compound; space group; functional; remark; heat of formation [eV atom⁻¹]
tetragonal Rb2NiH4; I4/mmm, No. 139; LDA; doubtful: it includes the strain energy of another functional's geometry; -0.27